We ran B3LYP-D4/C-PCM with 12 explicit outer waters on [NbO(O$_{2}$)(OH)$_{2}$(H$_{2}$O)$_{2}$]- (solvent: water) (pentagonal bipyramidal, singlet, ligand bound by 2 O; ligand, in any protonation state: peroxide) and found that its mean niobium–ligand oxygen bond length is 2.006 angstrom, its mean distance from niobium to its oxo oxygen atoms is 1.768 angstrom, its ⟨r(Nb–O$_{OH}$)⟩ is 2.057 angstrom, its Nb–water bond distance (avg.) is 2.357 angstrom, its number of H-bonds donated to outer-shell waters is 5 and its n$_{HB}$ accepted from outer-shell waters is 9.